TaSSe, atomically thin sheet, biaxial in-plane strain ε = +2% by GGA-PBE => electronic DOS in a window of about ±0.2 eV centered on the Fermi energy 0.838 states/eV per atom, strain-induced change in total energy 11.29 meV atom⁻¹, mean normal membrane stress (tension positive) 2.646 N/m
hexagonal platinum monogermanide (PtGe) (P6_3mc, No. 186) by GGA-PBEsol => electronic DOS in a window of about ±0.2 eV centered on the Fermi energy 0.356 states/eV per atom, mean Fermi velocity ⟨v_F⟩ 8.800 10⁵ m/s
tetragonal SrAl2SnO6 (strontium aluminum tin oxide) (P4/mmm, No. 123) by GGA-PBEsol => electronic DOS in a window of about ±0.2 eV centered on the Fermi energy 0.230 states/eV per atom
rock-salt tin arsenide by GGA-PBE => electronic DOS in a window of about ±0.2 eV centered on the Fermi energy 0.337 states/eV per atom, mean Fermi velocity ⟨v_F⟩ 14.24 10⁵ m/s
trigonal TiVMoN3 (titanium vanadium molybdenum nitride) (P3m1, No. 156), at 4.5 GPa by GGA-PBEsol => electronic DOS in a window of about ±0.2 eV centered on the Fermi energy 0.517 states/eV per atom
Ni2SeTe, atomically thin sheet, -1.2% uniaxial strain along the shortest lattice vector by GGA-PBE => electronic DOS in a window of about ±0.2 eV centered on the Fermi energy 0.968 states/eV per atom, strain-induced change in total energy 0.656 meV atom⁻¹, 2D uniaxial stress σ (positive in tension) -0.487 N/m
orthorhombic Cd2Hg2SeTe3 (Pmmm, No. 47) by r2SCAN+rVV10 (remark: doubtful) => electronic DOS in a window of about ±0.2 eV centered on the Fermi energy 0.371 states/eV per atom
rhombohedral HfTi2V2N5 (hafnium titanium vanadium nitride) (R3m, No. 160), biaxially strained by +1.6% in the (0001) plane by TPSS => electronic DOS in a window of about ±0.2 eV centered on the Fermi energy 0.629 states/eV per atom
tetragonal NiIn2O4 (nickel indium oxide) (I4/mmm, No. 139) by GGA-PBEsol => electronic DOS in a window of about ±0.2 eV centered on the Fermi energy 0.273 states/eV per atom, near-E_F spin polarization -17.42 %, maximum spin magnetic moment on a single atom 0.382 Bohr magnetons
orthorhombic Ag2FBr (Amm2, No. 38), at 8 GPa by GGA-PBEsol => electronic DOS in a window of about ±0.2 eV centered on the Fermi energy 0.049 states/eV per atom
monoclinic Ti5C2N3 (C2/m, No. 12), +1.5% biaxial strain in (001), no Poisson relaxation by LAK => electronic DOS in a window of about ±0.2 eV centered on the Fermi energy 0.343 states/eV per atom
rhombohedral PbTi2NbO6 (lead titanium niobium oxide) (R32, No. 155) by GGA-PBEsol => electronic DOS in a window of about ±0.2 eV centered on the Fermi energy 0.595 states/eV per atom, maximum spin magnetic moment on a single atom 0.000 Bohr magnetons
cubic selenium (Se) (Pm-3m, No. 221) by LDA+SOC => electronic DOS in a window of about ±0.2 eV centered on the Fermi energy 0.493 states/eV per atom, mean Fermi velocity ⟨v_F⟩ 15.40 10⁵ m/s
ZrSnSe4 (zirconium tin selenide), atomically thin sheet, +0.5% uniaxial strain along the shortest lattice vector by GGA-PBEsol => electronic DOS in a window of about ±0.2 eV centered on the Fermi energy 0.204 states/eV per atom, strain-induced change in total energy 0.164 meV atom⁻¹, 2D uniaxial stress σ (positive in tension) 0.213 N/m
ZrTiH2 (Pmmm), +3% uniaxial strain along [010], other dimensions held by AM05 => electronic DOS in a window of about ±0.2 eV centered on the Fermi energy 0.599 states/eV per atom, mean Fermi velocity ⟨v_F⟩ 2.780 10⁵ m/s, strain-induced change in total energy 6.135 meV atom⁻¹, uniaxial normal stress (compression negative) 5.373 GPa
rhombohedral dititanium carbide (Ti2C) (R-3m, No. 166), biaxially strained by -1% in the (10-10) plane by GGA-PBEsol => electronic DOS in a window of about ±0.2 eV centered on the Fermi energy 0.589 states/eV per atom, mean Fermi velocity ⟨v_F⟩ 3.018 10⁵ m/s, strain-induced change in total energy 3.196 meV atom⁻¹, mean in-plane stress (negative in compression) -3.080 GPa